Calculated properties

Crystal, Space group, Case, Theory, Remark, Result
UGa, P-6m2, -, MACE-MPA-0 (machine-learned potential), -, formation enthalpy -0.07 eV atom⁻¹
CdPb4S4Se, No. 160, -, GW (G0W0 from r2SCAN), -, theoretical VBM–CBM gap 0.94 eV
B4CrNb4Os, No. 83, -, SCAN+rVV10, doubtful: it includes the strain energy of another functional's geometry, formation enthalpy -0.65 eV atom⁻¹
AgRu5W4, No. 12, -, HSE06, -, theoretical VBM–CBM gap 0.00 eV
HfNb2S8Ta, No. 12, -, r2SCAN, -, theoretical VBM–CBM gap 0.00 eV
AlB4Cr2V, No. 47, -, HSE06, -, lowest zone-center optical phonon frequency (negative if imaginary) 226.9 cm^-1
InAl11O17, P63/mmc, "+2% biaxial strain in the (10-10) plane, other dimensions held", HSE06, -, theoretical VBM–CBM gap 4.78 eV
S6Sr3W, No. 12, -, CAM-B3LYP, -, onset of the high-absorption region (α ≥ 10/μm) 3.917 eV; R at 589 nm 19.35 %; refractive index at a wavelength of 589 nm 2.571; extinction coefficient at 589 nm 0.000; refractive index at a wavelength of 193 nm 1.620; extinction coefficient at 193 nm 0.128
Ag4InMg5, No. 123, -, SCAN+rVV10, -, V/N 18.3 Å³ per atom
Ge5SiSn2, No. 25, -, LAK, -, theoretical smallest valence-to-conduction band gap at the same k-point 0.224 eV
Cs2PdNiH6, P-3m1, -, r2SCAN, -, elastic Debye temperature θ_D 213.4 K
Fe2NbZr3, No. 123, -, HSE06, -, formation enthalpy 0.22 eV atom⁻¹
GeNi3Te4, No. 121, -, r2SCAN, -, V/N 24.3 Å³ per atom
MnFeSn, Pnma, -1.2% biaxial strain in the (001) plane, PBEsol, -, net magnetization 1.61 Bohr magnetons per atom
m-O2Zr, -, sheared by +3% between the [010] and [100] axes, LDA, doubtful, orientationally averaged effective hole mass (harmonic average) 2.627 mₑ
Al7LiSr2, No. 115, -, HSE06, -, formation enthalpy -0.25 eV atom⁻¹